Calculated properties

crystal	space group	case	theory	remark	result
Si3H8(ads) → SiH3SiH2(ads) + SiH3(ads) on CoSi2(111) with Si termination	-	-	optB88-vdW//rev-vdW-DF2	the same calculation in rev-vdW-DF2 missed its lab check; an adsorbed state has a lower form, perhaps behind a barrier	transition-state energy relative to the adsorbed reactant 0.88 eV
substitutional defect Re_Mo in an unsupported MoSi2N4 sheet one monolayer thick	-	-	hybrid DFT (HSE06)	-	most stable charge state for EF at midgap 1 e; upper end of the range of stable charges 1 e; lowest accessible stable charge state q 0.00 e
gaseous NbF5(CO)	-	name: carbonylpentafluoroniobium	ωB97M-V without VV10//ωB97X-D3(BJ)	-	permanent dipole moment (PDM) 1.69 D
gas-phase ion-pair formation e⁻ + ZrCl3(NHMe) → ZrCl2(NHMe)⁺ + Cl⁻ + e⁻	-	-	r2SCAN-D4//ωB97X-D3(BJ)	not checked against measurements	thermochemical onset at 0 K 8.33 eV
AlN(0001)-2x2 (clean, with Al adatoms)	-	reaction NH3(g) → NH2* + H* (dissociative adsorption; NH2 goes to the Al rest atom and H to the Al adatom) at an adatom and the nearest rest atom (bare Al and bare Al), in-plane supercell area of 1.00 nm²	HSE06-D3(BJ)//r2SCAN+rVV10	its k-points omit Γ, so the gap may be too wide	calculated initial band gap Eg of the thin slab with its surface states 1.88 eV; energy of the slab's highest occupied state with respect to vacuum prior to reaction -4.66 eV; energy of the slab's lowest unoccupied state relative to the vacuum level before reaction -2.78 eV; calculated transition-state bandgap of the thin slab with surface states included 1.81 eV; calculated thin-slab band gap including surface states with the products adsorbed 1.64 eV
HCHO adsorbed on IrAl(110) exposing both Al and Ir atoms	-	-	RPBE//rev-vdW-DF2	the same calculation in rev-vdW-DF2 missed its lab check on binding energies	harmonic ΔG_ads at 200 °C, 10 Pa 0.77 eV; harmonic ΔG_ads at 300 °C, 10 Pa 1.03 eV; harmonic ΔG_ads at 400 °C, 10 Pa 1.30 eV
gas-phase dissociative ionization e⁻ + AlMe(dmae) → Al(dmae)⁺ + CH3 + 2 e⁻	-	dmae: 2-dimethylaminoethoxo	r2SCAN-D4//ωB97X-D3(BJ)	not checked against measurements	thermochemical onset at 0 K 8.45 eV
gaseous AlCl2(NC4H8)	-	name: dichloro(pyrrolidino)aluminium	r2SCAN-D4//ωB97X-D3(BJ)	this method's mean absolute error is over its lab check's limit	vertical IP 8.50 eV
gas-phase dissociative ionization e⁻ + GaH3(py) → GaH3 + pyridine⁺ + 2 e⁻	-	py: pyridine	ωB97M-V//ωB97X-D3(BJ)	not checked against measurements	thermochemical onset at 0 K 10.04 eV
the reaction Ni(iPr-amd)2* → Ni(CH3CH(CH3)NC(CH3)NC(CH3)CH3)(iPr-amd)* + H* on Al/Ni-terminated NiAl(110) precovered with 0.6 iPr-amd per nm²	-	1.64 nm² cell, iPr-amd: N,N'-diisopropylacetamidinate	RPBE//rev-vdW-DF2	the reactant is unbound in this method, so this means little	transition-state energy relative to the adsorbed reactant 1.75 eV
Al7BN8	Cm	Na-on-B substitution (Na_B), atomically ordered alloy	hybrid DFT (HSE06)	-	d_min(Na–N), q = -2 2.24 angstrom; off-centre displacement of the Na atom at charge -2 0.15 angstrom
free pair of neutral sulfur and mercury atoms	-	unrestricted formalism, lowest electronic state obtained	scalar-relativistic CCSD(T)	unlike r2SCAN's	difference between the numbers of majority- and minority-spin electrons at 2.4 Å 0.00